Calculated properties

cobalt talc (Co₃Si₄O₁₀(OH)₂) (P-1), scheme: MBD-FI, parts: layers by HSE06+MBD-FI (on r2SCAN+U+rVV10's structures) → exfoliation energy at the HSE06+MBD-FI level 10.0 meV Å⁻²
AlWO₃(OH)₃ (P6₃), scheme: MBD-FI, parts: layers by HSE06+MBD-FI (on r2SCAN+rVV10's structures) → exfoliation energy at the HSE06+MBD-FI level 59.8 meV Å⁻²
Li2H4TeO6 (C2/m), scheme: MBD-FI, parts: layers by HSE06+MBD-FI (on r2SCAN+D4's structures) (remark: unreliable with an alkali metal) → exfoliation energy at the HSE06+MBD-FI level 87.4 meV Å⁻²
HfSe₅ (Cmcm), scheme: MBD-FI, parts: layers by HSE06+MBD-FI (on r2SCAN+D4's structures) → exfoliation energy at the HSE06+MBD-FI level 13.7 meV Å⁻²
NaSnP (P6₃mc), scheme: MBD-FI, parts: layers by HSE06+MBD-FI (on r2SCAN+rVV10's structures) (remark: unreliable with an alkali metal) → exfoliation energy at the HSE06+MBD-FI level 77.5 meV Å⁻²
Mg₂In₂Se₅ (Pm), scheme: MBD-FI, parts: layers by HSE06+MBD-FI (on r2SCAN+rVV10's structures) → exfoliation energy at the HSE06+MBD-FI level 21.2 meV Å⁻²
ordered TaTe₀.₂₅S₁.₇₅ (P3m1), scheme: MBD-FI, parts: layers by HSE06+MBD-FI (on r2SCAN+rVV10's structures) → exfoliation energy at the HSE06+MBD-FI level 20.0 meV Å⁻²